With HSE06, we obtain for orthorhombic InLaO₃ a 300 K lattice thermal conductivity (LTC) along a from the Peierls–Boltzmann equation using HSE06 of 3.52 W/(m·K), a HSE06 phonon thermal conductivity in the b direction at 300 K from Boltzmann transport theory of 3.56 W/(m·K), a BTE-predicted c-direction phonon thermal conductivity κph at 300 K in HSE06 of 3.64 W/(m·K), a phonon mean free path at 50% cumulative lattice thermal conductivity at 300 K (BTE, HSE06) of 35.6 nm, a directionally averaged lattice thermal conductivity κL of the isotopically pure crystal at 300 K from the HSE06 phonon BTE of 3.59 W/(m·K) and a relative weight of the four-phonon channel in the scattering of phonons that carry heat, from HSE06-based Boltzmann transport at 300 K of 14.6 %.